gas-phase protonolysis Sc(N(CH3)2)3 + CH3OH → Sc(N(CH3)2)2(CH3O) + HN(CH3)2 | PBE0-D3(BJ)//ωB97X-D3(BJ) (remark: the same calculation in ωB97M-V missed its lab check on transition metals' reaction enthalpies) | ΔHr(T = 298 K) -78.1 kJ mol⁻¹
gas-phase protolysis Sc(Me-amd)Cp2 + HCl → Sc(Me-amd)CpCl + CpH, Me-amd: N,N'-dimethylacetamidinate | PBE0-D3(BJ)//ωB97X-D3(BJ) (remark: the same calculation in ωB97M-V missed its lab check on transition metals' reaction enthalpies) | ΔHr(T = 298 K) -30.6 kJ mol⁻¹
gas-phase reaction CH2CCHCHCHCCH → CHCCHCCHCCH + H2 | ωB97M(2)//PBE0-D3(BJ) (remark: not checked against measurements) | ΔHr(T = 298 K) 202.6 kJ mol⁻¹
gas-phase ligand exchange between BBr3 and SiCl(CH3)3 to form BBr2Cl and SiBr(CH3)3 | r2SCAN-D4//ωB97X-D3(BJ) (remark: not checked against measurements) | ΔHr(T = 298 K) -7.0 kJ mol⁻¹
gas-phase abstraction Ti(CH3CH(CH3)O)4 + OH → Ti(CH3CH(CH3)O)3(CH3C(CH3)O) + H2O | PBE0-D3(BJ)//ωB97X-D3(BJ) (remark: the same calculation in ωB97M-V missed its lab check on transition metals' reaction enthalpies) | ΔHr(T = 298 K) -119.8 kJ mol⁻¹
the gas-phase abstraction TaH3Cp2 + F → TaH2Cp2 + HF | r2SCAN-D4//ωB97X-D3(BJ) (remark: the same calculation in ωB97M-V missed its lab check on transition metals' reaction enthalpies; strong spin-orbit coupling is left out) | ΔHr(T = 298 K) -295.2 kJ mol⁻¹